Calculations on Ta₂Ru₅Co (P4/mmm) with PET-OMat-S (machine-learned potential) yield a lowest ω_opt(Γ) (< 0 if imaginary) of 102.8 cm-1.

Calculations on ScSeCl (Pmmn) with optPBE-vdW yield a lowest ω_opt(Γ) (< 0 if imaginary) of 83.11 cm-1.